1. TaNbO5 in Pm, +2% uniaxial strain along [001], other dimensions held: GGA-PBEsol directional harmonic mean hole mass ⟨1/m_h*⟩⁻¹ 1.949 mₑ
2. ZrMoO5 in #6: GGA-PBE directional harmonic mean hole mass ⟨1/m_h*⟩⁻¹ 1.970 mₑ
3. ordered Sn0.125Si0.875C in #156: r²SCAN directional harmonic mean hole mass ⟨1/m_h*⟩⁻¹ 0.608 mₑ
4. Sc3YAl2N6 in #25: r²SCAN directional harmonic mean hole mass ⟨1/m_h*⟩⁻¹ 0.396 mₑ
5. ordered SnS0.5Se1.5, freestanding sheet: RPBE directional harmonic mean hole mass ⟨1/m_h*⟩⁻¹ 0.387 mₑ
6. Li2GaAlO4 in #12, +2% isotropic strain within the (001) plane: GLLB-SC (remark: doubtful) directional harmonic mean hole mass ⟨1/m_h*⟩⁻¹ 1.728 mₑ
7. monoclinic hafnium oxide, -0.75% isotropic strain within the (001) plane: GGA-PBEsol (remark: doubtful) directional harmonic mean hole mass ⟨1/m_h*⟩⁻¹ 2.776 mₑ
8. SnSrTi2O6 in Amm2: mBJ (remark: doubtful) directional harmonic mean hole mass ⟨1/m_h*⟩⁻¹ 1.426 mₑ